DFT results

Cu2ZnSiSSe3 (#1)
functional: r2SCAN
energy relative to the Cm ordering with 67% unlike pairs: -5.849 meV atom⁻¹

Li2HgSiS3Se (Cm), Cm order with 50% unlike pairs
functional: PBEsol+D3(BJ)
remark: doubtful: it includes the strain energy of another functional's geometry
energy relative to the Cm ordering with 67% unlike pairs: 12.62 meV atom⁻¹

CdZn2HgSe3Te (#8), 50% unlike-species pairs, Cm ordering
functional: r2SCAN
energy relative to the Cm ordering with 67% unlike pairs: 7.621 meV atom⁻¹